CuS2O7 (space group No. 2), at 9 GPa / LDA+U (remark: doubtful) / electron band mass: 4.31 m_0
ordered GeSe0.5Te0.5, 2D sheet, uniaxial Δa/a0 = -1.5%, with a the shortest lattice vector / DFT-HSE06 / electron band mass: 0.13 m_0
S2As2O9 (space group No. 14), at 1 GPa / r²SCAN+D3(BJ) (remark: doubtful: the result may have an error that comes from the set-up or the analysis) / electron band mass: 1.69 m_0
Sr3Ga2As4 (space group No. 15), +0.8% isotropic strain within the (100) plane / DFT-r2SCAN / electron band mass: 0.34 m_0
TaNO (space group No. 12) / DFT-r2SCAN / electron band mass: 1.19 m_0
CaCdC2O6 (space group No. 148) / DFT-PBEsol / electron band mass: 0.85 m_0
C6H8F4Hg2N2 (space group P-1) / rVV10 (remark: doubtful: two programs disagree under rVV10) / electron band mass: 1.40 m_0
Bi2InGaC2O2 (space group No. 156) / WC (remark: doubtful) / electron band mass: 0.19 m_0
MgInH5 (space group Immm) / DFT-PBEsol / electron band mass: 0.36 m_0
Ca3WO6 (space group P21/c), -1.2% uniaxial strain along [100] / DFT-PBEsol / electron band mass: 1.10 m_0
Sn2HfGe3Se12 (space group No. 1) / DFT-PBEsol / electron band mass: 1.09 m_0
Li9NTe3 (space group No. 221) / DFT-PBEsol / electron band mass: 0.31 m_0